First-principles data

Q: What does r²SCAN, with independent particles give for Sc3TiRh4AsTe3 (space group Pm)?
A: The film extinction coefficient at 365 nm is 2.39 and the index of refraction of the film at 365 nm is 2.50.

Q: What does r²SCAN, with independent particles give for HgSn2Ge4SiAs2 (space group I-4m2)?
A: The film extinction coefficient at 365 nm is 2.30 and the index of refraction of the film at 365 nm is 3.80.

Q: What does r²SCAN, with independent particles give for Mo3O8 (space group Cmmm)?
A: The film extinction coefficient at 365 nm is 0.76 and the index of refraction of the film at 365 nm is 2.80.

Q: What does r²SCAN, with independent particles give for Nb2B (space group P4_2/mnm)?
A: The film extinction coefficient at 365 nm is 2.61 and the index of refraction of the film at 365 nm is 3.27.

Task: estimate the r²SCAN+rVV10, with independent particles result for PaOs3B (space group Pm-3m).
Answer: film extinction coefficient at 365 nm 2.86 and index of refraction of the film at 365 nm 4.39

Task: estimate the r²SCAN+U with the gap of HSE06, with independent particles result for CaCoRh2O5 (space group Cmcm).
Answer: film extinction coefficient at 365 nm 0.25 and index of refraction of the film at 365 nm 3.11

Q: What does r²SCAN, with independent particles give for Sc2ZrRu3 (space group P4/mmm)?
A: The film extinction coefficient at 365 nm is 2.46 and the index of refraction of the film at 365 nm is 3.73.

Task: estimate the r²SCAN, with independent particles result for Ta2W3Si10 (space group C2/m).
Answer: film extinction coefficient at 365 nm 2.61 and index of refraction of the film at 365 nm 4.27